formula  method  result
TaC (B1) at C richness 0  Ours   (PBE, five facets)  share of the leading facets 96.7 %; average work function 3.65 eV; average of the surface stress 4.45 N/m
RhGa (B₂) at gallium richness 0.2  Ours   (PBE, five facets)  share of the leading facets 100 %